At the r²SCAN on HSE06 geometries level, Nb on Zr's site next to Y on Zr's site in monoclinic ZrO2 [P21/c] (charge -1, spin 1/2, about C1 symmetry, nucleus: O with 3 Zr at 2.16 to 2.27 Å and 1 Nb at 2.17 Å, 2.17 Å from the atom with the most spin) shows a nuclear quadrupole coupling constant of ¹⁷O of -0.91 MHz and a ∫(ρ↑ − ρ↓) dV over the atom's Voronoi cell of 0.026 electrons.